DFT results

* BaBF5 [No. 31], (001) biaxial strain, ε = +1%: PBEsol electron band mass 0.57 m0
* ZnMg3Cd4S2Te6 [No. 8], +1.5% [010]/[100] shear strain: vdW-DF-C09 electron band mass 0.12 m0